Calculated properties

| compound | case | functional | remark | quadrupole coupling C_Q of ⁶⁷Zn [MHz] | field-gradient asymmetry η |
|---|---|---|---|---|---|
| a-InGaZnO4 at a low density of 4.75 g/cm³ | Zn atom (neighbours O at 1.85, 1.88, 1.92 and 2.47 Å; nearest metal Ga at 2.94 Å; 3.18 Å from the defect) at interstitial H (charge +1; as a hydroxyl; nearest metals Ga at 2.4 Å, In at 2.7 Å, Zn at 2.9 Å, In at 2.9 Å and Zn at 3.2 Å) | r²SCAN | such values missed their lab check; a learned potential made the glass | 52.6 | 0.30 |